α-cristobalite SiO2(101) surface with 4.9 single silanol groups/nm², reaction Sn-O-H* + Sn(NMe2)4 → Sn-O-Sn(NMe2)3* + HNMe2 (next cycle's ligand exchange; following O-H* + SnCl4 → O-SnCl3* + HCl and then O-SnCl3* + H2O → O-SnCl2(OH)* + HCl and then O-SnCl2(OH)* + H2O → O-SnCl(OH)2* + HCl and then O-SnCl(OH)2* + H2O → O-Sn(OH)3* + HCl; the grafted Sn is bonded to one O and one OH of the surface), slab area 1.63 nm² per cell by transition-state theory on r2SCAN+rVV10 (remark: this method missed its lab check on barriers; a barrierless path may exist; the products lie above the transition state; the starting surface has a lower form) → log10(k/s⁻¹) from the adsorbed state at 100 °C 10.7, log10(k/s⁻¹) from the adsorbed state at 200 °C 11.3, log10(k/s⁻¹) from the adsorbed state at 300 °C 11.6, log10(k/s⁻¹) from the adsorbed state at 400 °C 11.9
hydroxylated cubic bixbyite In2O3(111) with 3.4 bridging OH groups per nm², reaction OH* + N2H4 → NHNH2* + H2O (surface group's replacement), periodic surface cell, 1.78 nm² by transition-state theory on r2SCAN+rVV10 (remark: not checked against measurements; the barrier may be largely the molecule's release from another site; the products lie above the transition state) → log10(k/s⁻¹) from the adsorbed state at 100 °C 2.0, log10(k/s⁻¹) from the adsorbed state at 200 °C 4.4, log10(k/s⁻¹) from the adsorbed state at 300 °C 6.0, log10(k/s⁻¹) from the adsorbed state at 400 °C 7.1
otherwise uncovered (110) surface of GaAs, reaction SiH3* → SiH2* + H* (decomposition of an adsorbed fragment; the group's H moves to a surface Ga atom that is two bonds from its site, and its Si atom bonds to a surface As atom that is three or more bonds from its site) at two bonded surface atoms (Ga-SiH3 and As-H), periodic surface cell, 1.35 nm² by transition-state theory on rev-vdW-DF2//r2SCAN+rVV10 (remark: r2SCAN+rVV10 missed its lab check on barriers) → base-10 logarithm of the barrier-crossing rate constant in s⁻¹ at 400 °C 4.9, base-10 logarithm of the barrier-crossing rate constant in s⁻¹ at 550 °C 6.2, base-10 logarithm of the barrier-crossing rate constant in s⁻¹ at 700 °C 7.0
bare InP(110), reaction Te(C2H5)2(g) → TeC2H5* + C2H5* (dissociative adsorption; TeC2H5 goes to the In atom and C2H5 to the P atom) at two bonded surface atoms (bare In and bare P), slab area 1.47 nm² per cell by transition-state theory on RPBE//r2SCAN+rVV10 (remark: r2SCAN+rVV10 missed its lab check on barriers) → log10(k/s⁻¹) from the adsorbed state at 400 °C 1.8, log10(k/s⁻¹) from the adsorbed state at 550 °C 4.1, log10(k/s⁻¹) from the adsorbed state at 700 °C 5.7
β-Si3N4(0001) slab capped with 6.0 NH2/nm² and 6.0 NH/nm², etch step (*N)2(*NH)SnF + HF(g) + H2O(g) → (*N)2SnF2···*NH2 + H2O(g) (HF adding across the Sn-N back bond (to *NH), with H2O as the proton's relay; Sn in place of the reacting Si atom), supercell cross-section 1.50 nm² by transition-state theory on HSE06-D3(BJ)//r2SCAN+rVV10 with a CCSD(T) cluster correction (remark: r2SCAN+rVV10 missed its lab check on barriers; a lower path may exist) → log10(k/s⁻¹) for barrier crossing from the adsorbed state at 25 °C -10.6, log10(k/s⁻¹) for barrier crossing from the adsorbed state at 250 °C -0.9, log10(k/s⁻¹) for barrier crossing from the adsorbed state at 600 °C 4.2
otherwise uncovered (110) surface of AlAs, reaction C2H5* + H* → C2H6(g) (recombinative desorption) at two top atoms that face each other across a trough (Al-C2H5 and As-H), periodic surface cell, 1.36 nm² by transition-state theory on RPBE//r2SCAN+rVV10 (remark: r2SCAN+rVV10 missed its lab check on barriers) → base-10 logarithm of the barrier-crossing rate constant in s⁻¹ at 400 °C 5.3, base-10 logarithm of the barrier-crossing rate constant in s⁻¹ at 550 °C 6.6, base-10 logarithm of the barrier-crossing rate constant in s⁻¹ at 700 °C 7.5
hydroxyl-covered α-Al2O3(0001) surface bearing 15.3 bridging OH groups nm⁻², reaction O-H* + [Cu(iPr-amd)]2 → O-Cu2(iPr-amd)* + HiPr-amd (first ligand exchange; iPr-amd = N,N'-diisopropylacetamidinato), periodic surface cell, 1.37 nm² by transition-state theory on r2SCAN+rVV10 (remark: this method missed its lab check on barriers; the products lie above the transition state) → log10(k/s⁻¹) from the adsorbed state at 100 °C -7.9, log10(k/s⁻¹) from the adsorbed state at 200 °C -3.6, log10(k/s⁻¹) from the adsorbed state at 300 °C -0.8, log10(k/s⁻¹) from the adsorbed state at 400 °C 1.2
otherwise clean Si0.5Ge0.5(001)-(2×1) coherently strained to Si (−2.0% strain), reaction SnH3* → SnH2* + H* (decomposition of an adsorbed fragment; the group's H moves to a surface Si atom that is three or more bonds from its site, and its Sn atom bonds to a surface Si atom that is two bonds from its site) at the two atoms of one dimer (Si-SnH3 and Si-H), periodic surface cell, 2.36 nm² by transition-state theory on rev-vdW-DF2//r2SCAN+rVV10 (remark: r2SCAN+rVV10 missed its lab check on barriers; a state with two lone dangling bonds may have a lower, spin-polarized form; one random arrangement of the alloy) → base-10 logarithm of the barrier-crossing rate constant in s⁻¹ at 400 °C 10.5, base-10 logarithm of the barrier-crossing rate constant in s⁻¹ at 600 °C 11.0, base-10 logarithm of the barrier-crossing rate constant in s⁻¹ at 800 °C 11.2, base-10 logarithm of the barrier-crossing rate constant in s⁻¹ at 1000 °C 11.4
otherwise H-covered Ge(110), reaction AsH2* + H* → AsH* + H2(g) (elimination from an adsorbed fragment; the group's H leaves with the other site's H) at two bonded surface atoms (Ge-AsH2 and Ge-H), 1.36 nm² cell by transition-state theory on RPBE//r2SCAN+rVV10 (remark: not checked against measurements) → base-10 logarithm of the barrier-crossing rate constant in s⁻¹ at 300 °C 1.0, base-10 logarithm of the barrier-crossing rate constant in s⁻¹ at 400 °C 2.9, base-10 logarithm of the barrier-crossing rate constant in s⁻¹ at 500 °C 4.4
hydroxylated wurtzite ZnO (10-10) with terminal OH, bridging OH and H2O densities of 3.0, 3.0 and 3.0 nm⁻² respectively, reaction O-H* + SiH(NMe2)3 → O-SiH(NMe2)2* + HNMe2 (first ligand exchange), periodic surface cell, 1.34 nm² by transition-state theory on r2SCAN+rVV10 (remark: this method missed its lab check on barriers; a higher saddle may lie on the way; a lower path may exist) → log10(k/s⁻¹) from the adsorbed state at 100 °C 7.7, log10(k/s⁻¹) from the adsorbed state at 200 °C 8.8, log10(k/s⁻¹) from the adsorbed state at 300 °C 9.5, log10(k/s⁻¹) from the adsorbed state at 400 °C 10.0
NH-terminated TiN(111) with NH at every N site of the next layer, reaction N-TiCl3* + N2H4 → N-TiCl2(NHNH2)* + HCl (co-reactant's ligand exchange; following N-H* + TiCl4 → N-TiCl3* + HCl; the grafted Ti is bonded to one N and two NH of the surface), periodic surface cell, 0.93 nm² by transition-state theory on rev-vdW-DF2//r2SCAN+rVV10 (remark: r2SCAN+rVV10 missed its lab check on barriers; the products lie above the transition state) → log10(k/s⁻¹) from the adsorbed state at 400 °C 2.7
Ru(10-10) at a terrace loading of 1.1 F/nm², etch step *Ru + *F → RuF(g) (the Ru is an adatom, and takes F from the terrace), 0.92 nm^2 surface supercell by transition-state theory on r2SCAN+rVV10 (remark: not checked against measurements; its electronic state is in doubt; r2SCAN+rVV10's magnetism here may be an artefact; the products lie above the transition state; the saddle may be that of another motion) → log10 of the first-order rate constant k (s⁻¹) for crossing the barrier at 25 °C 9.1, log10 of the first-order rate constant k (s⁻¹) for crossing the barrier at 250 °C 10.6, log10 of the first-order rate constant k (s⁻¹) for crossing the barrier at 600 °C 11.4
hydroxylated m-HfO2(-111) (2.3 terminal OH nm⁻², 2.3 bridging OH nm⁻²), reaction O-H* + NiCp2 → O-Ni(C5H5)* + CpH (first ligand exchange), periodic surface cell, 1.31 nm² by transition-state theory on ωB97M-V//r2SCAN+rVV10 (remark: r2SCAN+rVV10 missed its lab check on barriers; a higher saddle may lie on the way; a spin crossing wasn't calculated; the saddle may be that of another motion) → log k (base 10, s⁻¹) relative to an intermediate as the starting state, T = 100 °C -5.0, log k (base 10, s⁻¹) relative to an intermediate as the starting state, T = 200 °C -1.1, log k (base 10, s⁻¹) relative to an intermediate as the starting state, T = 300 °C 1.5, log k (base 10, s⁻¹) relative to an intermediate as the starting state, T = 400 °C 3.3
otherwise uncovered (110) surface of InAs, reaction C2H5* + H* → C2H6(g) (recombinative desorption) at two bonded surface atoms (In-C2H5 and As-H), periodic surface cell, 1.57 nm² by transition-state theory on rev-vdW-DF2//r2SCAN+rVV10 (remark: r2SCAN+rVV10 missed its lab check on barriers) → base-10 logarithm of the barrier-crossing rate constant in s⁻¹ at 400 °C 3.0, base-10 logarithm of the barrier-crossing rate constant in s⁻¹ at 550 °C 4.8, base-10 logarithm of the barrier-crossing rate constant in s⁻¹ at 700 °C 6.0
bare Al(111), reaction OMe* → H2C=O* + H* (ligand's decomposition on a metal; following MeOH → OMe* + H), 1.10 nm² cell by transition-state theory on rev-vdW-DF2//r2SCAN+rVV10 → base-10 logarithm of the barrier-crossing rate constant in s⁻¹ at 100 °C -10.0, base-10 logarithm of the barrier-crossing rate constant in s⁻¹ at 200 °C -5.3, base-10 logarithm of the barrier-crossing rate constant in s⁻¹ at 300 °C -2.2, base-10 logarithm of the barrier-crossing rate constant in s⁻¹ at 400 °C 0.0
2×1-reconstructed Si(100) surface with each dimer atom capped by a single hydrogen atom, reaction Si-H* + Ti(OMe)4 → Si-Ti(OMe)3* + MeOH (ligand exchange on a hydrogen-ended surface), slab area 1.18 nm² per cell by transition-state theory on rev-vdW-DF2//r2SCAN+rVV10 (remark: not checked against measurements) → log10(k/s⁻¹) from the adsorbed state at 100 °C -2.8, log10(k/s⁻¹) from the adsorbed state at 200 °C 0.5, log10(k/s⁻¹) from the adsorbed state at 300 °C 2.6, log10(k/s⁻¹) from the adsorbed state at 400 °C 4.1
hydroxylated m-ZrO2(-111) surface with 4.5 nm⁻² of bridging OH, reaction O-H* + AlEt3 → O-AlEt2* + C2H6 (first ligand exchange), slab area 1.33 nm² per cell by transition-state theory on HSE06-D3(BJ)//r2SCAN+rVV10 (remark: r2SCAN+rVV10 missed its lab check on barriers) → log10(k/s⁻¹) from the adsorbed state at 100 °C 6.0, log10(k/s⁻¹) from the adsorbed state at 200 °C 7.3, log10(k/s⁻¹) from the adsorbed state at 300 °C 8.2, log10(k/s⁻¹) from the adsorbed state at 400 °C 8.8
otherwise clean AlN(10-10), reaction GaCl2* → GaCl* + Cl* (decomposition of an adsorbed fragment; the group's Cl moves to a surface Al atom that is three or more bonds from its site, and its Ga atom bonds to a surface N atom that is two bonds from its site) at two bonded surface atoms (Al-H and N-GaCl2), 1.23 nm² cell by transition-state theory on r2SCAN+rVV10 (remark: this method missed its lab check on barriers; the surface rearranged as it relaxed) → log10 of the unimolecular rate constant in s⁻¹ from the start of the path, 1100 °C 11.9, log10 of the unimolecular rate constant in s⁻¹ from the start of the path, 1350 °C 12.0, log10 of the unimolecular rate constant in s⁻¹ from the start of the path, 1600 °C 12.1
bare Ir(111) facet, reaction Ti(NMe2)4 → Ti(NMe2)3* + NMe2* (dissociative adsorption), periodic surface cell, 1.02 nm² by transition-state theory on r2SCAN+rVV10 (remark: this method missed its lab check on barriers; crowded by its periodic images; the saddle may be that of another motion) → log10(k/s⁻¹) from the adsorbed state at 100 °C 3.8, log10(k/s⁻¹) from the adsorbed state at 200 °C 5.9, log10(k/s⁻¹) from the adsorbed state at 300 °C 7.3, log10(k/s⁻¹) from the adsorbed state at 400 °C 8.3
otherwise clean Ge(001)-2×1 having one Ga atom as dimer partner of the first atom, reaction H* + H* → H2(g) (recombinative desorption) at neighbouring atoms of two dimers in one row (Ge-H and Ge-H), periodic surface cell, 2.56 nm² by transition-state theory on HSE06-D3(BJ)//r2SCAN+rVV10 (remark: r2SCAN+rVV10 missed its lab check on barriers) → base-10 logarithm of the barrier-crossing rate constant in s⁻¹ at 300 °C -0.8, base-10 logarithm of the barrier-crossing rate constant in s⁻¹ at 400 °C 1.3, base-10 logarithm of the barrier-crossing rate constant in s⁻¹ at 500 °C 2.8